[r2SCAN] rhombohedral sodium azide, ε_[11-20] = +3%, uniaxial (remark: doubtful: the cells may differ in a second way, such as a distortion that only some of them made, so their differences needn't come from the stated change): harmonic average of the effective mass of holes over crystal directions = 2.316 m₀, E(ε) − E(0) = -0.987 meV/atom, longitudinal stress in uniaxial tension (+) or compression (−) = 0.490 GPa
[r2SCAN+D3(BJ)] MgZnO2 (P-6m2, No. 187), -3% isotropic strain within the (0001) plane: harmonic average of the effective mass of holes over crystal directions = 1.020 m₀
[PBEsol] InGaBP3 (Imm2, No. 44) (remark: doubtful: the gap is so narrow that the bands may be inverted): harmonic average of the effective mass of holes over crystal directions = 0.206 m₀
[r2SCAN] ZrSiC2 (P3m1, No. 156), uniaxially strained by +2.4% along [11-20], zero transverse strain (remark: doubtful): harmonic average of the effective mass of holes over crystal directions = 0.356 m₀
[GFN1-xTB (tight binding)] zinc-blende SiGe (F-43m), at 0.5 GPa: harmonic average of the effective mass of holes over crystal directions = 0.210 m₀
[r2SCAN] c-boron phosphide, ε_[001] = +0.8%, uniaxial: harmonic average of the effective mass of holes over crystal directions = 0.267 m₀, E(ε) − E(0) = 0.758 meV/atom, longitudinal stress in uniaxial tension (+) or compression (−) = 2.709 GPa
[GLLB-SC] rock-salt sodium fluoride (Fm-3m, No. 225) (remark: doubtful): harmonic average of the effective mass of holes over crystal directions = 4.203 m₀
[PBEsol] GaAlPSb (P3m1, No. 156) (remark: doubtful: the gap is so narrow that the bands may be inverted): harmonic average of the effective mass of holes over crystal directions = 0.160 m₀
[PBE+D3(BJ)+SOC] rock-salt barium sulfide: harmonic average of the effective mass of holes over crystal directions = 0.564 m₀
[PBE] zinc-blende ZnSe (F-43m, No. 216): harmonic average of the effective mass of holes over crystal directions = 0.217 m₀ [expt.: hole mass = 0.6 m_e (density-of-states)]
[PBEsol] sphalerite (zinc sulfide), -1.5% isotropic strain within the (001) plane: harmonic average of the effective mass of holes over crystal directions = 0.366 m₀, E(ε) − E(0) = 3.143 meV/atom [expt.: unstrained ZnS (zincblende, F-43m): hole mass = 0.59 m_e (300 K)]
[PBEsol] sulvanite-type copper niobium selenide: harmonic average of the effective mass of holes over crystal directions = 0.581 m₀
[RPBE+D3] CaZn2P2 (P-3m1, No. 164): harmonic average of the effective mass of holes over crystal directions = 0.232 m₀
[PBEsol] alpha-GeTe (R3m), -1% uniaxial strain along [1-100] (remark: doubtful: the gap is so narrow that the bands may be inverted): harmonic average of the effective mass of holes over crystal directions = 0.120 m₀ [expt.: GeTe (R3m): hole mass = 0.3 m_e (2e+20 carriers per cm³, density-of-states)]
[PBEsol] magnesium germanium nitride (MgGeN2) (R-3m, No. 166), (0001) biaxial strain, ε_∥ = +3%, ε_⊥ = 0: harmonic average of the effective mass of holes over crystal directions = 0.527 m₀, E(ε) − E(0) = 27.70 meV/atom, average in-plane normal stress (+ tensile, − compressive) = 14.63 GPa
[RPBE] GeSiO4 (I-4) (remark: doubtful): harmonic average of the effective mass of holes over crystal directions = 5.590 m₀